Computed values

formula; system; method; remark; share of the named motion in the band [%]
amorphous SiO2 surface carrying 4.1 × 10¹⁴ OH/cm²; "band of the rock of CH3 bonded to N (mixed with the rock of CH3 bonded to C; the higher in wavenumber of 2 such; 2 modes per cell) at the reacting site before the step O-H* + (O)2Hf(NEtMe)2* → (O)3Hf(NEtMe)* + HNEtMe (earlier: Hf(NEtMe)4 binds at O-H and loses NEtMe as HNEtMe, then the grafted group loses NEtMe as HNEtMe to another O-H), cell covering 1.5 square nanometres"; r2SCAN+rVV10; one small patch, and a learned potential made the glass; 35
Mo(110) with no preadsorbed species; "band of the bend of CH bonded to two C and two Mo (mixed with the bend of CH bonded to two C and Mo; C-C stretch of CH bonded to two C and Mo; the 4th highest in wavenumber of 7 such; 2 modes per cell) at the reacting site after the step RuCp2 → Ru(C5H5)* + C5H5*, cell covering 1.1 square nanometres"; r2SCAN+rVV10; the product may have lower forms; 50
β-Si3N4(10-10) with 4.5 NH2 and 4.5 NH per nm²; "band of the rock of CH3 bonded to Si (mixed with the antisymmetric Si-C stretch of CH3 bonded to Si; the 2nd highest in wavenumber of 3 such; 2 modes per cell) at the reacting site after the step N-H* + SiMe3(NMe2) → N-SiMe3* + HNMe2, 1.3 nm² cell"; r2SCAN+rVV10; the product may have lower forms; 53